First-principles data

Compound & Case & Method & Remark & Bond cleavage energy at 0 K [eV] \\
\hline
gas-phase dissociation CoCp(CO) → Co(CO) + Cp & - & ωB97M-V//ωB97X-D3(BJ) & not checked against measurements; unsure, as CCSD(T) disagrees; spin-contaminated & 3.82 \\
MgHCl → MgH + Cl (gas phase) & - & CCSD(T)//ωB97X-D3(BJ) & not checked against measurements & 4.89 \\
InF$_{2}$Cl → InF$_{2}$ + Cl (gas phase) & - & r2SCAN-D4//ωB97X-D3(BJ) & not checked against measurements & 3.53 \\
gas-phase dissociation Mg(vinyl)Cl → Mg(vinyl) + Cl & - & PBE0-D3(BJ)//ωB97X-D3(BJ) & not checked against measurements & 4.74 \\
the gas-phase dissociation Sb(OMe) → Sb + OCH3 & - & B2GP-PLYP-D3(BJ)//ωB97X-D3(BJ) & not checked against measurements & 2.51 \\
the gas-phase dissociation As2 → As + As & parent molecule: diarsenic & ωB97M-V//ωB97X-D3(BJ) & not checked against measurements & 3.63 \\
gas-phase dissociation NEtMe → NEt + CH3 & parent molecule: ethylmethylaminyl radical & PBE0-D3(BJ)//ωB97X-D3(BJ) & not checked against measurements & 3.11 \\
the gas-phase dissociation Sb(SH) → Sb + SH & - & CCSD(T)//ωB97X-D3(BJ) & not checked against measurements & 2.23 \\
InH$_{3}$ + C$_{2}$H$_{4}$ dissociation channel of the isolated InH$_{3}$(C$_{2}$H$_{4}$) molecule & - & r2SCAN-D4//ωB97X-D3(BJ) & not checked against measurements & 0.38 \\
the gas-phase dissociation Ru(C2Me2)(CO)3 → Ru(C2Me2)(CO)2 + CO & C2Me2: 2-butyne & ωB97M-V//ωB97X-D3(BJ) & not checked against measurements & 1.42 \\
gas-phase dissociation GaHMe2 → GaHMe + CH3 & - & ωB97M-V//ωB97X-D3(BJ) & not checked against measurements & 3.23 \\
gas-phase dissociation BHMe → BH + CH3 & - & ωB97M-V//ωB97X-D3(BJ) & not checked against measurements & 3.56 \\
the gas-phase dissociation SnCl2(NMe2) → SnCl(NMe2) + Cl & - & ωB97M-V//ωB97X-D3(BJ) & not checked against measurements & 2.22 \\
AuCl(PF$_{3}$) → Au(PF$_{3}$) + Cl (gas phase) & - & r2SCAN-D4//ωB97X-D3(BJ) & not checked against measurements & 4.55 \\
InFCl$_{2}$ → InFCl + Cl (gas phase) & - & ωB97M-V//ωB97X-D3(BJ) & not checked against measurements & 3.66 \\
gas-phase dissociation AlMe2(AsH3) → AlMe(AsH3) + CH3 & - & B2GP-PLYP-D3(BJ)//ωB97X-D3(BJ) & not checked against measurements & 2.05 \\